DFT results

r2SCAN+rVV10 gives SrZn₂Bi₂ in Fmmm, orthorhombic an ε_2^inter(0.5 eV) of 15, an ε_2^inter(0.75 eV) of 16, an ε_2^inter(1 eV) of 14, an ε_2^inter(1.25 eV) of 8.6, an ε_2^inter(1.5 eV) of 10 and an ε_2^inter(2 eV) of 19.

DFT-r2SCAN predicts that La2Cu4AuSn3 in P-4m2 has a L* of 76, a color coordinate a* of 1, a color parameter b* of 5 and a metric chroma C*_ab of 5.

DFT-r2SCAN gives SrNiSn₃ in Cmmm, orthorhombic a L* of 76, a color coordinate a* of -1, a color parameter b* of 1 and a metric chroma C*_ab of 2.

r2SCAN+rVV10 shifted to the HSE06 gap gives Ba₃ThSe₅S₂ in Imm2, orthorhombic a computed absorption edge offset above E_g of 0.26 eV, a direct optical absorption onset E_onset at 10 μm⁻¹ of 3.71 eV, a coefficient of direct absorption for 589 nm light of 0.00 per μm and a maximum theoretical PV efficiency for a 0.5-micrometer-thick absorber (direct absorption only) of 7.4 %.